Simulation summary

We ran transition-state theory on r2SCAN+rVV10 (no better than guessing on published processes) on the initial uptake of bis(ethylcyclopentadienyl)ruthenium after the inhibitor trichloro(propyl)silane (100 Pa; a full layer wherever it stays) on bare Cu(111) versus methylated amorphous SiO2 (a model of SiOCH), with 2.8 Si-CH3 and 1.4 OH per nm² (precursor at 10 Pa) (remark: this method missed its lab check on sticking probabilities; first steps on ideal surfaces, not a film's selectivity; one patch of a glass that a learned potential made; the limits are for a further step that takes 1 s or no time; the slab may have a lower form; this approach missed its lab check on selectivity; uptake on Cu(111) may be too high; uptake on SiOCH may be too high) and found that its lower bound on log10(r_uptake on Cu(111) / r_uptake on SiOCH) at 150 °C is 8.2 and its upper estimate of log10 of the uptake rate on Cu(111) relative to SiOCH at 150 °C is 12.1.